First-principles data

FeCdF4 in I41/amd; r2SCAN+U; heat of formation: -2.39 eV/atom
AlCrGdB6 in Imm2; DFT (PBE); heat of formation: -0.42 eV/atom
BaBeNH in Pmc21; DFT (PBE); heat of formation: -0.67 eV/atom
VMn5O8 in F-43m; r2SCAN meta-GGA; heat of formation: -2.10 eV/atom
IrLi6O6 in R-3; r2SCAN meta-GGA; heat of formation: -1.77 eV/atom
PdPt2I6 in P-1; r2SCAN+rVV10; heat of formation: -0.17 eV/atom
LiH2PO4·H2O in P1; r2SCAN+D4; heat of formation: -1.69 eV/atom
OsCaSi in P4/nmm, no spin; r2SCAN meta-GGA; heat of formation: -0.54 eV/atom
cesium vanadium trichloride in Pm-3m; r2SCAN+rVV10; heat of formation: -2.03 eV/atom
MnPdGa4 in I4/mmm; r2SCAN meta-GGA; heat of formation: -0.23 eV/atom
CrTl2NaF6 in Fm-3m; DFT (PBE); heat of formation: -2.40 eV/atom
potassium hexabromostannate in Pc; DFT (PBEsol); heat of formation: -1.12 eV/atom [experimental value: K2SnBr6 (phase not stated): formation enthalpy = -1218 kJ/mol (298 K)]
AgLuOSe in P4bm; r2SCAN+D4; heat of formation: -2.12 eV/atom
Mn3Li3CN2 in P4/nmm; r2SCAN meta-GGA; heat of formation: -0.33 eV/atom
Ni3Ta4P in I4/mcm; DFT (PBE); heat of formation: -0.27 eV/atom
RhAlLa2S6 in P21/c; DFT (PBE); heat of formation: -1.43 eV/atom
CdCrF4 in I4/mcm; r2SCAN+U; heat of formation: -2.61 eV/atom
CoLi2Cl4 in Fd-3m; r2SCAN+U; heat of formation: -1.62 eV/atom
MoMn2O4 in C2/c; r2SCAN+U+rVV10; heat of formation: -2.02 eV/atom
ZnBaGe in I41md; r2SCAN meta-GGA; heat of formation: -0.51 eV/atom
WSrBa2O6 in Fm-3m; PBE0; heat of formation: -2.78 eV/atom
Au3Y3Sb4 in I-43d; DFT (PBE); heat of formation: -0.84 eV/atom
MnLi4Cl6F in I-4m2; r2SCAN meta-GGA; heat of formation: -1.97 eV/atom
ScMnNi4 in F-43m; r2SCAN meta-GGA; heat of formation: -0.38 eV/atom
SmHS2 in P21/m; r2SCAN meta-GGA; heat of formation: -1.57 eV/atom
CaGd2SnC in P4/mmm; r2SCAN meta-GGA; heat of formation: -0.62 eV/atom
ordered Rb0.5K0.5MoF3 in I422; r2SCAN+U; heat of formation: -2.50 eV/atom
Na2N3Br in P21/c; r2SCAN+rVV10; heat of formation: -0.68 eV/atom
bismuth oxide in P-3m1; r2SCAN+rVV10; heat of formation: -1.26 eV/atom [experimental value: Bi2O3 (P21/c): formation enthalpy = -573.9 kJ/mol, or -1.19 eV/atom]
titanium difluoride in P42/mnm; r2SCAN+U; heat of formation: -3.29 eV/atom
Cu2FeGeTe4 in I-42m; r2SCAN meta-GGA; heat of formation: -0.10 eV/atom
BeCu2GeTe4 in I-4; r2SCAN+rVV10; heat of formation: -0.19 eV/atom